With r²SCAN+rVV10, we obtain for polar orthorhombic HfO2 with Si substituting for 6.25% of the cations (biaxially strained (0%) (111) film, single Hf30Si2O64 SQS, coherent polarization reversal by exchange of the polar and nonpolar spacer layers) a mean anion travel with respect to the cation sublattice of 0.442 Å and an effective charge of an anion over its travel of -1.90 e. With r²SCAN+rVV10, we obtain for polar orthorhombic (Pca21) ZrO2 with Sb on 12.5% of the cation sites and compensating vacancies on 3.12% of the O sites (stress-free, one quasi-random Zr28Sb4O62 cell, uniform polarization reversal with oxygen crossing the cation planes, through Pbcm) a mean anion travel with respect to the cation sublattice of 0.796 Å and an effective charge of an anion over its travel of -2.11 e.